Calculated properties

Within LAK, cubic Ba2ZrTaO6 [Fm-3m, no. 225] (remark: doubtful: it includes the strain energy of another functional's geometry) is found to have an alloy formation enthalpy from the Pm-3m parent compounds BaTaO3 and BaZrO3 of -8.572 meV atom⁻¹. Within HSEsol, a (110)-oriented surface of tetragonal MgNi2Al [P4/mmm, no. 123] (6.1 Å film) is found to have a density of states N(E) averaged over approximately E_F ± 0.2 eV of 0.432 states/eV per atom. Within HSEsol, a (001)-oriented surface of orthorhombic MgZr2N3 [Pnma, no. 62] (4.8 Å film) is found to have a calculated E_g of 0.0 eV. A nanosheet of monoclinic CdMn2Br6 [C2/m, no. 12] (1 layer) was studied in HSE06, where its largest single-site spin moment (m_max) equals 4.569 μB. tetragonal Sc8Ru2ZnCu [I4/mmm, no. 139] was studied in r2SCAN-L (remark: doubtful: it includes the strain energy of another functional's geometry), where its alloy formation enthalpy from the P4/mmm parent compounds Sc4RuZn and Sc4RuCu equals 5.648 meV atom⁻¹. Within PET-MAD-S 1.6 (machine-learned potential), a nanosheet of trigonal cadmium iodide [P-3m1, no. 164] (1 layer) (remark: doubtful: it includes the strain energy of another functional's geometry) is found to have an E_form of -0.9 eV per atom. A (010)-oriented surface of monoclinic Ag4SiSe4 [Cm, no. 8] (17.6 Å film) was studied in PBEsol (remark: doubtful: the gap is so narrow that the bands may be crossed or inverted), where its calculated E_g equals 0.1 eV. tetragonal Mg2Sc2RhAg3 [I4/mmm, no. 139] was studied in r2SCAN, where its density of states N(E) averaged over approximately E_F ± 0.4 eV equals 0.563 states/eV per atom and its alloy formation enthalpy from the P4/mmm parent compounds Sc4RhAg3 and Mg4RhAg3 equals -15.13 meV atom⁻¹. A neutral carbon interstitial defect in monoclinic HfZrCoSi2 [C2/m, no. 12] (30-atom cell, from the pure elements) was studied in r2SCAN+rVV10 (remark: doubtful: it includes the strain energy of another functional's geometry), where its defect formation enthalpy ΔH_f equals 0.9 eV. Within AM05, antimony incorporated on the indium sublattice in D019 Ni3In (1 in 6) is found to have a density of states N(E) averaged over approximately E_F ± 0.4 eV of 1.207 states/eV per atom, a spin polarization near E_F of -4.98 % and a largest single-site spin moment (m_max) of 0.057 μB. Within vdW-DF-cx, monoclinic Ni3Pd5Se8 [C2/m, no. 12] (remark: doubtful: it includes the strain energy of another functional's geometry) is found to have an alloy formation enthalpy from the P63/mmc parent compounds PdSe and NiSe of 34.39 meV atom⁻¹. Zinc incorporated on the aluminum sublattice (site 1 of 2) in hexagonal TiCoAl [P6_3/mmc, no. 194] (1 in 12) was studied in r2SCAN, where its substitutional energy equals 0.5 eV. tetragonal Y4AuAl3 [P4/mmm, no. 123] was studied in PBEsol, where its E_form equals -0.5 eV per atom. Within MVS, a slab model of the (0001) surface of Pt2AuSn4 (about 9 Å thick (on the ordered crystal's own axes), with Al for the outermost Sn) is found to have a calculated E_g of 0.0 eV. Within PET-OMat-S (machine-learned potential), orthorhombic ordered In0.125Ga0.625Al0.25P0.25As0.75 [Fmm2, no. 42] is found to have an E_form of -0.4 eV per atom. Nickel incorporated on the cobalt sublattice (next to 12 Co) in cubic IrCo7 [Fm-3m, no. 225] (1 in 28) was studied in PBEsol, where its unit-cell parameter a equals 7.053 Å, its average distance from the dopant site to its 12 nearest neighbors equals 2.496 Å and its relative variation of the volume per atom equals -0.021 %. Within PET-MAD-S 1.6 (machine-learned potential), a (100)-oriented surface of orthorhombic La7Bi3N2 [Cmmm, no. 65] (7.7 Å film) is found to have a surface energy σ of 0.7 J m⁻². Within PBEsol, a slab model of the (10-10) surface of Na3Sr3Sb2Bi (about 14 Å thick (on the ordered crystal's own axes)) is found to have a conduction band minimum below the vacuum level of 2.4 eV. Within HSE06, P substituting for Se (site 1 of 4) in a sheet of HfZrS2Se2 (1 in 12) (remark: doubtful: the k-mesh, or the interpolation on it, may be too coarse) is found to have a WF of 6.2 eV. Within PBEsol, orthorhombic ScTa2Ru [Immm, no. 71] is found to have a V/N of 17 Å³ per atom. Within r2SCAN, a neutral Rh vacancy in LaYRh2Ge4 [C2/m] (32-atom cell) is found to have an average outward displacement of the defect's nearest neighbors of 0.021 Å and a displacement d_max of the most displaced host atom of 0.229 Å. A (101)-oriented surface of tetragonal Ti3Ru2Pt [P4/mmm, no. 123] (5.9 Å film) was studied in r2SCAN, where its WF equals 3.8 eV. The (110) surface of MnFe2PtNi2 [P4mm] (3.7 Å film) was studied in r2SCAN (remark: not the ground state; doubtful: it includes the strain energy of another functional's geometry), where its surface energy σ equals 2.1 J m⁻². Bismuth incorporated on the tin sublattice in rhombohedral ordered Sn0.5Si0.5C [R3m, no. 160] (1 in 7) was studied in r2SCAN, where its unit-cell parameter a equals 3.316 Å, its c-axis lattice parameter equals 17.36 Å, its average distance from the dopant site to its 3 nearest neighbors equals 2.221 Å and its relative variation of the volume per atom equals 0.746 %.